Simulation summary

Sc2TiGa9 intermetallic [P4/mmm, No. 123], neutral gallium monovacancy (V(Ga)) (site 2 of 4), 24-atom host supercell, chemical potentials taken from the elemental phases | HSE06 (remark: doubtful: it includes the strain energy of another functional's geometry) | ΔEf: 0.64 eV
hafnium molybdenum germanide HfMoGe [Pnma, No. 62] | HSE06 | mean density of states in a window of roughly ±0.4 eV centred on EF: 0.329 states/eV per atom
antifluorite Li2S [Fm-3m], (110) surface, 4.0 Å film | HSE06@PBE | theoretical bandgap: 4.33 eV
Ga5In3S2Se6 [Pm, No. 6], neutral sulfur monovacancy (V(S)) (next to 3 Ga), 32-atom host supercell, chemical potentials taken from the elemental phases | LDA (remark: doubtful: it includes the strain energy of another functional's geometry) | ΔEf: 3.08 eV
BaCa2P2 [P-3m1], (10-11) surface, 3.6 Å film | HSE06 | surface formation energy: 0.51 J/m²
AgSn intermetallic [I4/m, No. 87] | HSE06 (remark: doubtful: it includes the strain energy of another functional's geometry) | ΔHf: 0.09 eV atom⁻¹
CoSn4 intermetallic [I41/acd, No. 142], (001) surface plane, 11.5 Å thick film | r2SCAN | avg. NN distance rNN: 2.643 Å | z_max − z_min of the slab's atomic positions: 8.900 Å | shortest nearest-neighbor distance: 2.581 Å
Zr2Sb [I4/mmm], (100) surface, 6.1 Å film | r²SCAN+SOC | work function φ: 3.55 eV